Relaxed structures from a DFT study of these cases:
- an N dangling bond (backed by two Si) with S in place of the N near the interface of Si3N4 on the polar faces of GaN
- an N dangling bond (backed by two Si) near the interface of Si3N4 on the polar faces of GaN

They can include metastable forms and reference structures, such as a clean host or a free molecule. Learned potentials proposed many of the starting structures, and made any amorphous part.

A periodic cell (Ga75H20N145SSi50), relaxed in r2SCAN:
291
Lattice="11.4786 0 0 -0.4415 11.4701 0 -0.2932 -0.2245 23.9293" pbc="T T T"
H 7.237 10.28 0.023
N 10.16 1.213 0.45
N 9.17 4.379 0.707
N -0.006 6.569 0.666
N 6.986 1.951 0.803
N 3.839 2.705 0.845
N 6.125 4.97 0.774
N 10.539 9.607 0.807
N 4.3 11.074 0.775
N 1.683 0.412 0.85
N 0.754 3.544 0.854
N 3.043 5.76 0.887
N 8.297 7.339 0.944
N 5.256 8.065 0.904
N 2.164 8.841 0.905
N 7.414 10.387 1.012
Ga 8.731 2.473 1.26
Ga 9.232 10.95 1.315
Ga 6.525 0.257 1.448
Ga 0.401 1.656 1.369
Ga 5.689 3.159 1.417
Ga 4.741 6.249 1.425
Ga 1.779 7.01 1.414
Ga 10.116 7.827 1.402
Ga 0.836 10.168 1.413
Ga 3.371 0.887 1.454
Ga 2.576 4.067 1.48
Ga 10.929 4.821 1.475
Ga 7.837 5.544 1.477
Ga 3.918 9.33 1.512
Ga 6.99 8.6 1.566
N 0.353 1.726 3.347
N 8.791 2.488 3.279
N 10.097 7.834 3.349
N 9.216 10.923 3.301
N 6.529 0.183 3.403
N 3.472 0.935 3.407
N 5.651 3.248 3.376
N 2.565 3.986 3.422
N 10.959 4.806 3.383
N 7.871 5.536 3.395
N 4.81 6.305 3.395
N 1.688 7.072 3.388
N 3.91 9.354 3.43
N 0.809 10.113 3.385
N 6.997 8.6 3.47
Ga 1.681 0.439 3.998
Ga 10.088 1.221 3.998
Ga 7.008 1.981 3.964
Ga 3.899 2.719 4.035
Ga 0.801 3.488 4.019
Ga 9.199 4.248 4.004
Ga 6.096 5.017 4.03
Ga 3.022 5.789 4
Ga -0.059 6.584 4.04
Ga 8.341 7.322 4.035
Ga 2.119 8.852 4.036
Ga 10.525 9.639 3.994
Ga 7.453 10.416 4.01
Ga 5.226 8.071 4.068
Ga 4.342 11.148 4.064
N 7.005 1.977 5.935
N 1.687 0.449 5.97
N 10.091 1.214 5.962
N 3.901 2.733 5.984
N 0.808 3.498 5.97
N 9.209 4.263 5.95
N 6.111 5.022 5.969
N 3.021 5.793 5.961
N -0.07 6.572 5.982
N 8.338 7.335 5.972
N 5.224 8.086 6
N 2.128 8.867 5.983
N 10.525 9.64 5.95
N 7.452 10.406 5.962
N 4.341 11.152 6.006
Ga 6.558 0.2 6.603
Ga 3.444 0.957 6.629
Ga 0.377 1.72 6.633
Ga 8.76 2.48 6.594
Ga 5.671 3.233 6.597
Ga 2.576 4.012 6.61
Ga 10.977 4.777 6.601
Ga 7.879 5.543 6.574
Ga 4.782 6.29 6.608
Ga 1.711 7.076 6.601
Ga 10.1 7.87 6.61
Ga 7.001 8.618 6.583
Ga 3.893 9.363 6.617
Ga 0.807 10.144 6.628
Ga 9.212 10.904 6.617
N 8.758 2.49 8.544
N 5.667 3.231 8.547
N 7.878 5.56 8.507
N 1.718 7.083 8.541
N 6.997 8.624 8.524
N 6.547 0.19 8.563
N 3.445 0.962 8.582
N 0.389 1.722 8.604
N 2.578 4.012 8.566
N 10.992 4.784 8.551
N 4.789 6.283 8.552
N 10.109 7.9 8.557
N 3.893 9.352 8.555
N 0.817 10.145 8.598
N 9.214 10.905 8.575
Ga 9.204 4.295 9.13
Ga -0.054 6.596 9.14
Ga 8.334 7.35 9.122
Ga 5.234 8.078 9.141
Ga 10.086 1.223 9.2
Ga 6.993 1.974 9.191
Ga 3.898 2.745 9.221
Ga 0.834 3.508 9.246
Ga 6.128 5.012 9.161
Ga 3.014 5.795 9.201
Ga 2.135 8.855 9.222
Ga 7.444 10.394 9.19
Ga 4.318 11.137 9.177
Ga 1.707 0.439 9.289
Ga 10.546 9.677 9.286
N 8.346 7.375 11.035
N 10.065 1.243 11.138
N 9.199 4.34 11.051
N 6.143 4.983 11.11
N 3.008 5.8 11.145
N -0.057 6.634 11.057
N 5.248 8.045 11.075
N 4.278 11.093 11.112
N 6.994 1.959 11.157
N 3.898 2.755 11.174
N 0.83 3.526 11.242
N 2.149 8.831 11.176
N 7.432 10.394 11.156
N 1.72 0.43 11.271
N 10.556 9.744 11.315
Ga 10.962 4.866 11.648
Ga 6.478 0.154 11.711
Ga 8.775 2.565 11.695
Ga 7.872 5.622 11.712
Ga 4.799 6.251 11.703
Ga 10.094 7.898 11.724
Ga 7.001 8.587 11.697
Ga 3.935 9.282 11.745
Ga 5.67 3.217 11.775
Ga 1.679 7.05 11.81
Ga 3.494 0.963 11.866
Ga 0.352 1.712 11.856
Ga 2.607 4.051 11.922
Ga 9.129 11.001 11.868
Ga 0.931 10.103 12.003
H 3.782 1.124 13.447
H 0.204 1.529 13.394
N 6.106 -0.01 13.541
N 8.944 2.957 13.544
N 10.796 5.201 13.578
N 8.083 5.776 13.627
N 5.016 6.104 13.598
N 10 7.822 13.621
N 6.989 8.284 13.585
N 1.408 7.131 13.732
N 4.067 8.684 13.733
N 2.958 4.274 13.794
N 9.033 -0.002 13.921
N 5.585 3.135 13.86
N 1.575 9.822 13.941
H -0.011 4.539 13.999
H 6.557 3.382 14.081
Si 9.153 4.576 14.077
Si 8.404 7.418 14.138
H 4.274 9.622 14.113
Si -0.213 6.838 14.248
Si 5.503 7.611 14.186
H 0.447 2.673 14.448
Si 4.564 4.649 14.351
Si 2.391 8.343 14.465
H 9.332 10.973 14.474
Si 5.598 1.326 14.563
Si 6.97 11.174 14.603
Si 8.836 1.718 14.7
N 0.555 3.409 15.152
Si 0.895 10.616 15.223
N 7.258 1.372 15.266
Si 2.183 3.904 15.26
N 1.526 0.822 15.483
N 9.206 4.335 15.746
N 10.673 10.655 15.653
N 3.376 2.741 15.845
N 8.472 7.846 15.845
N 4.663 0.465 15.897
N 10.095 1.846 15.894
N 5.707 7.645 15.897
N 6.613 10.174 15.914
N -0.384 6.779 15.994
N 4.722 4.832 16.083
Si 10.613 3.464 16.172
N 2.819 8.059 16.152
Si -0.102 0.816 16.259
Si 3.02 1.182 16.276
H 9.042 5.126 16.353
N 1.97 5.258 16.384
Si 7.051 8.587 16.433
Si 9.813 7.58 16.875
Si 4.391 7.93 16.888
N 1.296 10.052 16.86
Si 5.3 10.879 16.899
Si 4.55 3.34 16.975
H 6.441 2.07 17.053
Si 0.509 5.744 17.119
Si 3.461 5.389 17.196
Si -0.357 10.209 17.28
Si 2.549 9.221 17.535
N 4.28 9.591 17.491
N 11.087 4.214 17.61
N 5.714 2.368 17.711
N 2.586 1.362 17.924
H 6.839 6.042 17.856
N 10.302 8.914 17.898
N -0.143 0.332 17.97
N 9.424 6.443 18.089
N 4.066 6.703 18.094
N 7.101 8.768 18.145
N 6.872 0.128 18.156
N 3.512 4.001 18.195
H 2.029 0.627 18.334
N 0.627 6.769 18.536
H 8.77 2.155 18.682
Si 7.962 5.993 18.807
Si 2.683 2.736 18.945
Si 7.384 10.367 18.867
Si 5.931 1.28 19.139
N 9.681 2.213 19.131
Si 10.097 3.894 19.064
N 2.188 8.892 19.253
Si 10.389 0.675 19.41
N 8.389 4.431 19.357
Si 10.603 6.534 19.358
N 8.986 10.67 19.477
Si 10.121 9.289 19.599
Si 1.732 7.299 19.745
Si 6.535 8.128 19.718
Si 4.324 6.27 19.818
N 5.005 -0.053 19.937
N 1.318 3.048 19.988
N 3.835 2.295 20.116
N 10.968 5.014 20.072
N 5.456 4.899 20.167
N 2.586 5.863 20.223
N 7.552 6.881 20.25
N 9.986 7.773 20.346
N 4.928 7.914 20.264
N 6.659 9.76 20.31
N 6.423 2.472 20.364
Si 7.139 4.031 20.444
N -0.004 9.992 20.352
N 2.163 0.333 20.524
Si 1.722 10.067 20.535
Si 1.137 4.677 20.642
Si 3.799 0.73 20.802
Si 4.915 3.362 20.755
Si 4.809 9.752 20.787
H -0.373 10.723 20.972
N 11.002 0.939 21.143
Si 1.144 1.602 21.065
Si 8.743 7.386 21.48
N 3.174 9.911 21.623
S 0.973 7.724 21.94
Si 7.28 10.097 21.914
N 8.373 0.286 22.137
N 7.362 4.286 22.186
N 8.233 8.756 22.318
N 4.519 3.639 22.411
N 0.741 4.832 22.352
N 9.527 6.012 22.408
N 5.55 10.147 22.4
H 7.568 0.831 22.468
N 4.102 0.943 22.48
Si 9.813 1.247 22.501
N 10.116 3.023 22.535
N 1.683 2.304 22.552
H 5.506 6.117 22.574
Si -0.236 6.196 22.817
Si 8.956 4.369 22.862
Si 5.788 4.717 22.953
Si 4.065 10.822 22.95
Si 3.437 2.402 23.052
Si 0.377 3.338 23.061
H 10.203 9.349 23.714
H 4.997 7.896 23.813
H 1.912 8.6 23.81
H 7.966 7.259 23.861

A periodic cell (Ga75H20N145SSi50, charge -2), relaxed in r2SCAN:
291
Lattice="11.4786 0 0 -0.4415 11.4701 0 -0.2932 -0.2245 23.9293" pbc="T T T"
H 7.186 10.287 0.03
N 10.151 1.213 0.456
N 9.13 4.336 0.73
N 6.962 1.932 0.836
N 6.1 4.963 0.78
N -0.101 6.481 0.848
N 10.511 9.581 0.841
N 4.305 11.061 0.78
N 1.673 0.395 0.862
N 3.824 2.713 0.856
N 0.734 3.544 0.857
N 3.01 5.757 0.931
N 5.23 8.055 0.902
N 2.119 8.803 0.901
N 8.267 7.323 0.976
N 7.399 10.377 1.018
Ga 0.393 1.659 1.342
Ga 8.713 2.452 1.256
Ga 9.22 10.942 1.303
Ga 3.367 0.881 1.429
Ga 5.669 3.153 1.419
Ga 4.716 6.239 1.425
Ga 1.702 6.976 1.43
Ga 0.808 10.146 1.404
Ga 6.513 0.239 1.471
Ga 2.542 4.056 1.489
Ga 10.882 4.765 1.538
Ga 7.82 5.522 1.488
Ga 10.091 7.799 1.453
Ga 3.877 9.313 1.486
Ga 6.968 8.591 1.56
N 0.339 1.708 3.345
N 8.768 2.468 3.295
N 9.197 10.911 3.308
N 6.511 0.166 3.424
N 3.458 0.922 3.401
N 5.633 3.237 3.388
N 2.543 3.968 3.44
N 7.849 5.518 3.416
N 4.79 6.293 3.404
N 1.661 7.055 3.42
N 10.065 7.824 3.403
N 3.882 9.34 3.418
N 0.789 10.096 3.389
N 10.93 4.754 3.458
N 6.972 8.588 3.474
Ga 1.665 0.424 3.98
Ga 10.073 1.208 3.993
Ga 6.99 1.967 3.965
Ga 3.881 2.705 4.032
Ga 0.784 3.459 4.042
Ga 9.168 4.221 4.032
Ga 6.075 5.005 4.034
Ga 3 5.775 3.997
Ga -0.089 6.553 4.046
Ga 8.311 7.308 4.046
Ga 2.096 8.834 4.034
Ga 10.504 9.629 4
Ga 7.439 10.4 4.01
Ga 5.201 8.062 4.061
Ga 4.318 11.13 4.056
N 6.988 1.965 5.944
N 1.673 0.436 5.966
N 10.078 1.203 5.969
N 3.887 2.719 5.989
N 0.799 3.479 5.996
N 9.183 4.249 5.981
N 6.092 5.011 5.979
N 3.005 5.779 5.968
N -0.089 6.557 5.999
N 8.315 7.322 5.988
N 5.206 8.076 6
N 2.112 8.855 5.987
N 10.51 9.632 5.962
N 7.437 10.393 5.969
N 4.323 11.139 6.005
Ga 6.54 0.188 6.598
Ga 3.428 0.945 6.624
Ga 0.365 1.703 6.637
Ga 8.743 2.463 6.6
Ga 5.656 3.221 6.598
Ga 2.565 3.999 6.614
Ga 10.961 4.76 6.603
Ga 7.857 5.532 6.583
Ga 4.764 6.281 6.606
Ga 1.694 7.062 6.597
Ga 10.082 7.859 6.608
Ga 6.981 8.609 6.584
Ga 3.876 9.353 6.614
Ga 0.793 10.134 6.625
Ga 9.197 10.894 6.617
N 7.863 5.553 8.517
N 1.708 7.074 8.54
N 6.984 8.618 8.527
N 6.534 0.183 8.563
N 3.433 0.954 8.581
N 0.377 1.712 8.609
N 8.746 2.481 8.552
N 5.654 3.224 8.551
N 2.569 4.004 8.572
N 10.982 4.774 8.557
N 4.777 6.276 8.553
N 10.097 7.893 8.558
N 3.883 9.346 8.553
N 0.806 10.138 8.597
N 9.201 10.899 8.578
Ga 9.193 4.288 9.127
Ga -0.065 6.589 9.134
Ga 8.323 7.344 9.12
Ga 5.223 8.071 9.138
Ga 10.075 1.215 9.202
Ga 6.98 1.967 9.19
Ga 3.887 2.736 9.224
Ga 0.824 3.5 9.247
Ga 6.114 5.005 9.163
Ga 3.003 5.788 9.201
Ga 2.124 8.846 9.215
Ga 7.432 10.389 9.189
Ga 4.306 11.13 9.175
Ga 1.696 0.431 9.288
Ga 10.534 9.67 9.283
N 9.194 4.34 11.047
N 8.341 7.372 11.031
N 10.057 1.242 11.137
N 6.134 4.978 11.111
N 3.002 5.796 11.144
N -0.062 6.631 11.052
N 5.244 8.041 11.069
N 4.271 11.091 11.108
N 6.987 1.959 11.155
N 3.891 2.749 11.175
N 0.826 3.523 11.242
N 2.146 8.827 11.163
N 7.427 10.393 11.154
N 1.709 0.427 11.263
N 10.549 9.741 11.31
Ga 10.957 4.864 11.647
Ga 6.471 0.153 11.707
Ga 8.768 2.566 11.691
Ga 7.866 5.619 11.711
Ga 4.793 6.25 11.704
Ga 10.089 7.895 11.721
Ga 6.997 8.585 11.691
Ga 3.931 9.28 11.739
Ga 5.661 3.212 11.778
Ga 1.674 7.049 11.804
Ga 3.481 0.956 11.87
Ga 0.345 1.71 11.854
Ga 2.603 4.048 11.929
Ga 9.125 11 11.873
Ga 0.928 10.098 11.993
H 3.738 1.109 13.439
H 0.194 1.537 13.389
N 6.114 0.007 13.536
N 8.939 2.97 13.534
N 10.797 5.205 13.569
N 8.082 5.777 13.62
N 5.017 6.11 13.594
N 10 7.821 13.613
N 6.994 8.282 13.573
N 1.408 7.141 13.72
N 4.074 8.694 13.713
N 2.962 4.284 13.793
N 9.048 0.01 13.903
N 5.587 3.139 13.857
N 1.577 9.835 13.903
H -0.012 4.544 14.001
H 6.56 3.39 14.07
Si 9.156 4.583 14.077
Si 8.405 7.417 14.137
H 4.28 9.628 14.101
Si -0.21 6.841 14.246
Si 5.509 7.618 14.182
Si 4.566 4.657 14.357
H 0.457 2.696 14.453
Si 2.395 8.356 14.45
H 9.35 10.991 14.47
Si 5.62 1.339 14.574
Si 6.988 11.183 14.589
Si 8.85 1.732 14.69
N 0.56 3.439 15.147
Si 0.887 10.646 15.173
N 7.277 1.38 15.256
Si 2.191 3.92 15.269
N 1.532 0.851 15.445
N 10.671 10.68 15.612
N 9.211 4.347 15.745
N 3.376 2.748 15.84
N 8.476 7.826 15.839
N 4.681 0.49 15.882
N 10.109 1.871 15.867
N 5.721 7.649 15.883
N 6.649 10.178 15.891
N -0.374 6.774 15.98
N 4.732 4.833 16.081
N 2.837 8.078 16.119
Si -0.096 0.833 16.236
Si 10.623 3.485 16.182
Si 3.016 1.191 16.275
H 9.034 5.135 16.354
N 1.994 5.272 16.387
Si 7.064 8.589 16.43
N 1.302 10.075 16.776
Si 9.825 7.573 16.871
Si 4.402 7.937 16.876
Si 5.337 10.9 16.877
H 6.48 2.101 17.044
Si 4.558 3.338 16.97
Si 0.535 5.766 17.13
Si 3.478 5.386 17.22
Si -0.34 10.225 17.254
N 4.315 9.617 17.41
Si 2.579 9.289 17.457
N -0.37 4.231 17.611
N 5.743 2.389 17.689
N 10.296 8.927 17.849
N -0.131 0.354 17.92
N 2.595 1.363 17.926
H 6.896 6.046 17.874
N 6.895 0.15 18.121
N 9.469 6.457 18.109
N 4.097 6.712 18.085
N 7.11 8.782 18.135
N 3.531 3.983 18.194
H 2.112 0.6 18.38
N 0.677 6.803 18.516
H 8.781 2.167 18.826
Si 8.013 5.999 18.837
Si 7.394 10.389 18.845
Si 2.701 2.729 18.98
Si 5.939 1.302 19.121
N 9.747 2.219 19.135
Si 10.143 3.906 19.089
N 2.254 8.972 19.109
Si 10.45 0.66 19.407
N 8.42 4.431 19.385
Si 10.676 6.566 19.374
N 8.986 10.691 19.435
Si 10.105 9.292 19.555
Si 1.854 7.384 19.686
Si 6.564 8.135 19.723
Si 4.345 6.273 19.831
N 5.063 -0.016 19.902
N 1.337 3.073 20.014
N 3.849 2.242 20.13
N 11.005 5.042 20.073
N -0.028 10.09 20.142
N 5.472 4.89 20.167
N 2.619 5.844 20.158
N 6.439 2.475 20.347
N 7.595 6.904 20.257
N 4.962 7.924 20.266
N 6.705 9.774 20.306
Si 7.14 4.037 20.449
N 10.042 7.791 20.37
N 2.154 0.295 20.59
Si 1.706 9.953 20.554
Si 1.168 4.743 20.683
Si 3.809 0.622 20.848
Si 4.914 3.339 20.752
Si 4.9 9.83 20.78
H -0.371 10.715 20.878
Si 1.173 1.61 21.091
N 11.026 0.955 21.164
Si 8.791 7.387 21.514
S 1.482 8.047 21.641
N 3.329 10.117 21.561
Si 7.353 10.125 21.912
N 8.418 0.323 22.112
N 7.326 4.23 22.202
N 8.282 8.782 22.32
H 7.595 0.859 22.406
N 4.5 3.668 22.402
N 0.724 4.975 22.381
N 5.649 10.209 22.418
N 4.146 0.993 22.515
Si 9.848 1.282 22.488
N 10.122 3.054 22.542
N 9.411 5.974 22.456
N 1.689 2.369 22.569
H 5.529 6.125 22.587
Si 8.923 4.355 22.876
Si -0.365 6.419 22.93
Si 0.383 3.451 23.048
Si 5.781 4.713 22.95
Si 4.155 10.879 22.955
Si 3.432 2.433 23.051
H 10.179 9.253 23.748
H 4.975 7.871 23.81
H 1.85 8.542 23.804
H 7.975 7.204 23.888

A periodic cell (Ga75H20N145SSi50, charge +2), relaxed in HSE06:
291
Lattice="11.4786 0 0 -0.4415 11.4701 0 -0.2932 -0.2245 23.9293" pbc="T T T"
H 7.221 10.252 0.026
N 10.171 1.195 0.457
N 9.159 4.337 0.733
N -0.045 6.534 0.706
N 1.685 0.39 0.847
N 6.986 1.921 0.811
N 3.853 2.685 0.845
N 6.121 4.943 0.781
N 10.528 9.583 0.836
N 4.296 11.044 0.754
N 0.761 3.528 0.866
N 3.038 5.742 0.883
N 5.249 8.042 0.909
N 2.141 8.804 0.861
N 8.286 7.314 0.97
N 7.411 10.36 1.01
Ga 8.722 2.436 1.299
Ga 9.226 10.929 1.339
Ga 0.411 1.635 1.387
Ga 5.697 3.129 1.444
Ga 4.733 6.229 1.444
Ga 1.769 6.98 1.432
Ga 0.827 10.149 1.424
Ga 6.524 0.23 1.464
Ga 3.37 0.864 1.459
Ga 2.587 4.048 1.498
Ga 10.92 4.773 1.516
Ga 7.83 5.518 1.506
Ga 10.095 7.816 1.455
Ga 3.901 9.302 1.507
Ga 6.977 8.581 1.59
N 8.786 2.469 3.295
N 9.209 10.909 3.312
N 6.523 0.164 3.408
N 3.47 0.918 3.404
N 0.351 1.709 3.353
N 5.651 3.231 3.388
N 2.564 3.97 3.428
N 10.951 4.783 3.406
N 7.865 5.517 3.413
N 4.803 6.287 3.402
N 1.679 7.056 3.389
N 10.087 7.818 3.38
N 3.897 9.336 3.419
N 0.805 10.095 3.386
N 6.989 8.584 3.484
Ga 1.68 0.422 4.007
Ga 10.086 1.205 4.015
Ga 7.002 1.96 3.985
Ga 3.897 2.702 4.046
Ga 0.802 3.468 4.037
Ga 9.19 4.229 4.03
Ga 6.089 5.001 4.048
Ga 3.017 5.774 4.016
Ga 2.112 8.836 4.046
Ga 10.521 9.628 4.013
Ga 7.446 10.4 4.027
Ga -0.065 6.566 4.059
Ga 8.329 7.305 4.061
Ga 5.215 8.057 4.077
Ga 4.335 11.128 4.07
N 6.999 1.966 5.946
N 1.683 0.439 5.971
N 10.087 1.205 5.971
N 3.897 2.722 5.989
N 0.804 3.488 5.98
N 9.202 4.253 5.967
N 6.105 5.013 5.981
N 3.014 5.784 5.969
N -0.076 6.561 5.993
N 8.329 7.324 5.988
N 5.217 8.076 6.004
N 2.122 8.856 5.987
N 10.52 9.632 5.961
N 7.446 10.395 5.972
N 4.336 11.14 6.007
Ga 6.551 0.189 6.612
Ga 3.441 0.946 6.631
Ga 0.374 1.71 6.639
Ga 8.754 2.47 6.605
Ga 5.666 3.224 6.607
Ga 2.573 4.003 6.617
Ga 10.972 4.767 6.612
Ga 7.871 5.534 6.59
Ga 4.776 6.283 6.617
Ga 1.705 7.067 6.61
Ga 10.092 7.861 6.619
Ga 6.992 8.609 6.593
Ga 3.888 9.353 6.624
Ga 0.803 10.136 6.633
Ga 9.206 10.896 6.625
N 7.871 5.558 8.522
N 1.711 7.08 8.547
N 6.989 8.621 8.533
N 6.542 0.187 8.571
N 3.442 0.959 8.582
N 0.384 1.719 8.606
N 8.752 2.488 8.552
N 5.663 3.23 8.555
N 2.574 4.01 8.571
N 10.985 4.782 8.56
N 4.783 6.282 8.56
N 10.099 7.897 8.565
N 3.89 9.349 8.561
N 0.813 10.144 8.601
N 9.206 10.904 8.581
Ga 9.197 4.293 9.134
Ga -0.062 6.596 9.14
Ga 8.324 7.349 9.129
Ga 5.231 8.075 9.147
Ga 10.082 1.222 9.197
Ga 6.988 1.972 9.193
Ga 3.895 2.742 9.216
Ga 0.829 3.506 9.241
Ga 6.12 5.011 9.165
Ga 3.009 5.794 9.2
Ga 2.129 8.853 9.216
Ga 7.437 10.389 9.193
Ga 4.314 11.135 9.175
Ga 1.704 0.44 9.283
Ga 10.539 9.675 9.277
N 8.333 7.381 11.047
N 10.062 1.25 11.136
N 9.191 4.343 11.059
N 6.134 4.988 11.119
N 3.003 5.808 11.146
N -0.068 6.641 11.062
N 5.247 8.048 11.088
N 4.276 11.096 11.113
N 6.99 1.964 11.164
N 3.898 2.757 11.172
N 0.826 3.533 11.239
N 2.144 8.838 11.173
N 7.428 10.393 11.165
N 1.721 0.442 11.27
N 10.55 9.748 11.308
Ga 10.956 4.87 11.634
Ga 6.475 0.158 11.702
Ga 8.77 2.566 11.693
Ga 7.865 5.625 11.709
Ga 4.793 6.256 11.705
Ga 10.08 7.908 11.715
Ga 6.994 8.591 11.714
Ga 3.93 9.286 11.726
Ga 0.348 1.721 11.843
Ga 5.666 3.223 11.767
Ga 1.672 7.058 11.794
Ga 9.129 11.007 11.845
Ga 3.498 0.968 11.851
Ga 2.606 4.054 11.895
Ga 0.92 10.116 11.966
H 0.188 1.537 13.389
N 6.1 -0.004 13.537
H 3.833 1.154 13.453
N 8.943 2.964 13.549
N 10.788 5.215 13.57
N 8.074 5.782 13.632
N 5.005 6.108 13.611
N 9.978 7.84 13.62
N 6.978 8.287 13.623
N 1.39 7.164 13.724
N 4.059 8.693 13.738
N 2.961 4.267 13.775
N 9.027 0.022 13.92
N 5.58 3.15 13.878
N 1.558 9.862 13.918
H -0.019 4.559 13.988
H 6.552 3.396 14.092
Si 9.15 4.583 14.061
Si 8.397 7.412 14.145
H 4.277 9.636 14.094
Si -0.233 6.855 14.213
Si 5.488 7.611 14.195
H 0.406 2.686 14.43
Si 4.556 4.652 14.35
Si 2.368 8.389 14.425
Si 5.582 1.342 14.536
H 9.32 10.995 14.469
Si 6.967 11.191 14.585
Si 8.823 1.725 14.697
N 0.536 3.411 15.143
Si 2.174 3.888 15.216
Si 0.88 10.674 15.184
N 7.242 1.376 15.264
N 1.512 0.876 15.468
N 9.194 4.349 15.738
N 10.667 10.684 15.662
N 3.386 2.777 15.848
N 4.666 0.502 15.895
N 10.072 1.857 15.915
N 5.693 7.636 15.937
N 8.477 7.826 15.88
N 6.632 10.185 15.904
N -0.408 6.778 15.964
N 4.713 4.88 16.108
N 2.791 8.142 16.132
Si 10.591 3.472 16.157
Si -0.105 0.85 16.257
Si 3.018 1.215 16.264
H 9.025 5.157 16.313
N 1.96 5.253 16.315
Si 7.053 8.6 16.426
Si 4.348 8.004 16.839
N 1.306 10.154 16.823
Si 9.845 7.598 16.88
Si 5.344 10.934 16.865
H 6.44 2.097 17.03
Si 4.556 3.368 16.979
Si 0.493 5.715 17.02
Si 3.414 5.379 17.159
Si -0.334 10.249 17.272
N 4.314 9.647 17.445
Si 2.587 9.372 17.452
N 11.083 4.229 17.594
N 5.721 2.388 17.7
N 2.563 1.41 17.909
H 6.968 6.089 17.897
N 10.385 8.915 17.94
N -0.134 0.352 17.981
N 3.782 6.784 18.149
N 7.145 8.803 18.139
N 6.898 0.158 18.15
N 3.521 4.045 18.209
N 9.553 6.534 18.201
H 1.975 0.693 18.303
N 0.776 6.723 18.41
H 8.868 2.192 18.637
Si 2.719 2.757 18.949
Si 8.088 6.014 18.853
Si 7.412 10.4 18.857
Si 5.928 1.302 19.121
Si 10.175 3.915 19.083
Si 2.239 7.207 19.111
N 2.255 8.934 19.139
N 9.736 2.243 19.163
Si 10.829 6.53 19.341
Si 10.433 0.708 19.435
N 8.474 4.457 19.407
N 9.034 10.677 19.494
Si 10.206 9.365 19.599
Si 6.619 8.163 19.699
N 5.039 -0.073 19.927
N 3.95 2.273 20.031
N 1.416 3.102 20.047
Si 4.41 6.236 19.96
N -0.395 5.037 20.076
N 5.525 4.899 20.176
N 7.72 6.979 20.238
N 5.026 7.876 20.24
N 6.482 2.465 20.346
N 2.628 5.984 20.307
N 6.705 9.781 20.308
N 0.089 10.002 20.366
N 2.215 0.349 20.493
Si 7.214 3.998 20.461
Si 1.829 10.071 20.454
N 10.31 7.754 20.564
Si 1.226 4.75 20.704
Si 3.846 0.739 20.779
Si 4.98 3.341 20.754
Si 4.862 9.772 20.779
H -0.249 10.772 20.966
Si 1.197 1.619 21.075
N 11.059 0.937 21.15
Si 8.758 7.355 21.568
N 3.204 9.858 21.589
S 0.149 7.876 21.779
Si 7.322 10.113 21.919
N 8.417 0.284 22.141
N 7.356 4.229 22.199
N 8.302 8.774 22.304
N 4.528 3.618 22.387
N 0.759 4.888 22.404
N 9.448 5.939 22.439
N 5.579 10.14 22.384
H 7.617 0.827 22.485
N 4.12 0.927 22.457
Si 9.855 1.234 22.541
N 10.147 3.016 22.542
N 1.713 2.319 22.563
H 5.526 6.077 22.571
Si 8.929 4.293 22.909
Si -0.364 6.116 22.9
Si 4.086 10.808 22.943
Si 5.793 4.677 22.976
Si 3.458 2.382 23.063
Si 0.406 3.35 23.083
H 10.188 9.315 23.747
H 4.998 7.865 23.822
H 1.919 8.616 23.775
H 7.956 7.212 23.891
